Calculated properties

r2SCAN+rVV10 predicts that the tin tungsten sulfide SnWS4 [R3m] (remark: doubtful: the gap is so narrow that the bands may be inverted) has a m_e* of 0.39 m_0.